First-principles data

When a surface Ir atom (bonded to 9 Ir, and to N of the adsorbate; 0.1 Å above the adsorbate-free surface's top heavy atom; one of 3 alike) beside the adsorbed product of the step Ta(NMe2)5 → Ta(NMe2)4* + NMe2* on uncovered (111) face of iridium (coverage 0.98 per nm²) is calculated with RPBE ΔSCF on r2SCAN+rVV10 geometries (remark: its lab check passed, but had no case like this; the product may have lower forms), the Ir 4f7/2 core-level binding energy (CLBE, Fermi-level reference, aligned to one measured peak) is 60.70 eV and the XPS chemical shift of Ir 4f7/2 from the substrate component is -0.11 eV.